DFT results

At the r2SCAN+rVV10 level, cluster of 3 Zn atoms on W(110) (most stable isomer not lying flat on the surface) shows a minimum Zn–Zn distance within the cluster of 2.44 angstrom, a shortest distance to a surface W atom of 2.60 angstrom, a q_B(cluster) of -0.10 e, a cluster-projected net spin moment, Hirshfeld scheme of 0.0 Bohr magnetons and an adhesion energy relative to the free cluster frozen in its supported geometry (positive = bound) of 4.75 eV.
At the LAK on r2SCAN geometries level, an H atom (neighbours Zn at 1.85 Å (which has 4 O), Zn at 1.98 Å (4 O), In at 2.35 Å (5 O); nearest O at 2.22 and 2.36 Å) with the most spin in its sphere at interstitial H (charge 0; as H on metal; nearest metals Zn at 1.8 Å, Zn at 2.0 Å, In at 2.3 Å, In at 3.0 Å and Zn at 3.1 Å) in amorphous ternary oxide containing indium and zinc in a mole ratio of 1 to 3 (remark: a learned potential made the glass; the structure isn't a minimum in HSE06; this form is never the stable one in HSE06) shows a ¹H a_iso of 839 MHz, a ¹H A-tensor principal value (smallest by absolute value) of 835 MHz, a ¹H A-tensor principal value (middle by absolute value) of 839 MHz and a principal ¹H hyperfine coupling constant of greatest magnitude of 843 MHz.
At the transition-state theory on r2SCAN+rVV10 level, tetrakis(dimethylamido)hafnium adsorbed on a full inhibitor layer of aniline (bound by aniline + OH* → C6H6N* + H2O; 2.7 per nm²) on amorphous MoO3 with 4.1 × 10¹⁴ OH/cm² (model of Mo native oxide) (at a gas pressure of 10 Pa, in a 1.46 nm² simulation cell) (remark: not checked against measurements; one patch of a glass that a learned potential made; with estimated vibrations) shows a log10 θ_mol,eq (fractional, non-reactive) at 250 °C of 0.0.
At the transition-state theory on HSE06-D3(BJ)//r2SCAN+rVV10 level, the reaction O-H* + Si(OH)(OtBu)3 → O-Si(OH)(OtBu)2* + tBuOH (Si(OH)(OtBu)3 = tris(tert-butoxy)(hydroxy)silane) on a-SiO2 (4.1 OH/nm²) (at a gas pressure of 10 Pa, in a 1.45 nm² simulation cell) (remark: r2SCAN+rVV10 missed its lab check on sticking probabilities; one patch of a glass that a learned potential made; the slab has a lower form; with estimated vibrations) shows a log10 of the site-normalised net rate (s⁻¹) at 150 °C, parallel reactions not considered of -6.3, a log10 of the site-normalised net rate (s⁻¹) at 250 °C, parallel reactions not considered of -3.8, a log10 of the site-normalised net rate (s⁻¹) at 350 °C, parallel reactions not considered of -3.8 and a log10 of the site-normalised net rate (s⁻¹) at 450 °C, parallel reactions not considered of -3.9.